Simulation summary

amorphous HfO2 with 6.7 OH/nm², reaction [C6H5O3P]H* + Hf(NMe2)4 → [C6H5O3P]Hf(NMe2)3* + HNMe2 (Hf(NMe2)4 = tetrakis(dimethylamido)hafnium) at a full inhibitor layer of phenylphosphonic acid (bound by PhPO3H2 + OH* → PC6H5O3* + H* + H2O; 3.3 per nm²), 1.19 nm² surface unit cell
functional: ωB97M-V//r2SCAN+rVV10
remark: not checked against measurements; one patch of a glass that a learned potential made; the top may be a constrained point on the way into the layer
ΔE‡ relative to the separated reactants: -0.15 eV